First-principles data

A free-standing 0.57 nm diameter [100] nanowire of OsSi (space group Pm-3m) (6 atoms per repeat, as Os3Si3) was studied in DFT-r2SCAN (remark: magnetic here, unlike the bulk, perhaps spuriously), where its mean bond-length relaxation (d_relaxed − d_ideal)/d_ideal from the ideal cut equals -3.3 % and its maximum internuclear distance across the wire equals 4.3 angstrom. Within DFT-r2SCAN, an unsupported nanowire of diameter 1.06 nm with its axis along [001], made of orthorhombic titanium monosilicide (TiSi) (space group #62) (30 atoms/cell, cell formula Ti₁₅Si₁₅) (remark: magnetic here, unlike the bulk, perhaps spuriously) is found to have a mean bond-length relaxation (d_relaxed − d_ideal)/d_ideal from the ideal cut of 0.1 % and a maximum internuclear distance across the wire of 10.3 angstrom. An unsupported nanowire of diameter 1.26 nm with its axis along [111], made of cubic titanium nitride (TiN) (space group #225) (96 atoms/cell, cell formula Ti₄₈N₄₈) was studied in DFT-r2SCAN (remark: magnetic here, unlike the bulk, perhaps spuriously), where its mean bond-length relaxation (d_relaxed − d_ideal)/d_ideal from the ideal cut equals -1.8 % and its maximum internuclear distance across the wire equals 11.8 angstrom.